Simulation summary

r2SCAN gives K5La4Si4O16F (I-4) a net spin moment of 0.00 μB per atom.
r2SCAN gives ordered Ta0.5Nb1.5Se (C2/m) a shear elastic modulus of 62 GPa and a modulus of elasticity in tension of 161 GPa.
r2SCAN+rVV10 predicts that RaAu2Bi4 (P42/mnm) has a mean atomic volume of 29.9 Å³/atom.
optB86b-vdW gives TlNbOI4 (C2) a mean atomic volume of 32.0 Å³/atom.
r2SCAN+U+rVV10 predicts that the (001) surface of MnCrO3(SeO3) (P21) has an ionisation energy of 7.72 eV.
r2SCAN gives Sr3Rh8B6 (Fmmm) a shear elastic modulus of 93 GPa and a modulus of elasticity in tension of 237 GPa.
r2SCAN gives the (0001) surface of CaSbO3 (R3) (remark: may be polar) a surface energy σ of 0.67 J m⁻².
r2SCAN+U, at the ground state's structure gives barium yttrium oxide (Pnma) (site: Ba) an estimated energy separation from the Ce³⁺ 5d state to the conduction band minimum of 0.53 eV.
r2SCAN+U predicts that Nd4V5Si4O22 (P-1) has a bulk modulus B0 of 167 GPa.
r2SCAN gives a (121)-oriented surface of LiLaPd2 (Pmmn) an E_vac − EF of 3.35 eV.
LDA gives a (0001)-oriented surface of Ta2AlC (P63/mmc) a surface energy σ of 2.67 J m⁻².
PBEsol predicts that Zr3Ti2Si3 (P63/mcm) has a mass density of 5.52 g cm⁻³, an energy relative to the most stable decomposition products of -6 meV atom⁻¹ and an electronic DOS g(EF) of 0.45 per eV per atom.
r2SCAN predicts that ZrNiSi2 (Cmcm) has a mass density of 5.89 g cm⁻³, an energy relative to the most stable decomposition products of 9 meV atom⁻¹, an atomization energy per atom of 5.68 eV atom⁻¹ and an electronic DOS g(EF) of 0.20 per eV per atom.
r2SCAN predicts that Ce3GeO8 (I-42m) has a shear elastic modulus of 52 GPa and a modulus of elasticity in tension of 141 GPa.
r2SCAN predicts that ordered FeGa0.25Al0.75 (I4/mmm) has a mass density of 6.08 g cm⁻³, an energy relative to the most stable decomposition products of 68 meV atom⁻¹, an atomization energy per atom of 4.19 eV atom⁻¹ and an electronic DOS g(EF) of 0.45 per eV per atom.
r2SCAN gives a (100)-oriented surface of TaSbO4 (P-1) a surface energy σ of 0.74 J m⁻².
r2SCAN+rVV10 predicts that In2GeSe (I-42d) has a bulk modulus B0 of 51 GPa.
r2SCANh predicts that Ca7SbSi8Te8O48 (P1) has a mass density of 4.72 g cm⁻³ and an energy relative to the most stable decomposition products of 70 meV atom⁻¹.
r2SCAN gives Sc4TaN5 (C2/m) an E_f of -2.04 eV atom⁻¹.
r2SCAN gives Er4Ni15BeIn4 (R3m) (spin polarization neglected) a mean atomic volume of 13.9 Å³/atom.
HSE06 gives gamma-CuBr (F-43m) a theoretical band gap of 2.22 eV. Experiment gives it a band gap of 3.08 eV (cubic (Td), single crystal, direct).
r2SCAN+rVV10 predicts that Ag7Sn (P-6m2) has a mass density of 10.29 g cm⁻³, an energy relative to the most stable decomposition products of 1 meV atom⁻¹, an atomization energy per atom of 3.21 eV atom⁻¹ and an electronic DOS g(EF) of 0.25 per eV per atom.
r2SCAN+rVV10 gives a (011)-oriented surface of Rb2PtTe2 (Immm) an EA (semi-local DFT) of 2.16 eV and an ionisation energy I at the semilocal level of 3.32 eV.
r2SCAN gives urusovite CuAlO(AsO4) a bulk modulus B0 of 73 GPa.
r2SCAN gives Pb7SiO16 (Immm) a net spin moment of 0.00 μB per atom.
r2SCAN predicts that Nd2MgIr2 (P4/mbm) has a shear elastic modulus of 25 GPa and a modulus of elasticity in tension of 68 GPa.
r2SCAN+rVV10 predicts that ScSbS3 (P21/m) has an E_f of -1.21 eV atom⁻¹.
r2SCAN predicts that the (20-21) surface of LaIr5 (P6/mmm) has an E_vac − EF of 4.26 eV.
r2SCAN predicts that Ca6TiO8 (Fm-3m) has a shear elastic modulus of 78 GPa and a modulus of elasticity in tension of 190 GPa.
r2SCAN gives CaNi3 (R-3m) (remark: the magnetic order is undecided) a net spin moment of 0.26 μB per atom.
r2SCANh gives Mg3MoO6 (R3) a mean atomic volume of 10.4 Å³/atom.
r2SCAN gives a (121)-oriented surface of CaTi2O5 (Pbam) a surface energy σ of 1.15 J m⁻².